First-principles data

SevenNet-0 (machine-learned potential) run on tetragonal Li4NH (I41/a, #88), (001) face, film thickness 7.4 Å finished: surface energy per unit area = 0.69 J/m²
PBEsol run on hexagonal Ni2SbAs (P-6m2, #187), (11-20) face, film thickness 11.3 Å finished: surface energy per unit area = 1.11 J/m²
PW91 run on hexagonal close-packed Al, (10-10) face, film thickness 9.8 Å (remark: doubtful: it includes the strain energy of another functional's geometry) finished: surface energy per unit area = 0.80 J/m² [observed: Al (fcc, Fm-3m): mean surface energy = 1.1 J/m²]
PBE run on orthorhombic HfZrO4 (Pmmn, #59), (010) face, film thickness 5.4 Å finished: surface energy per unit area = 1.65 J/m²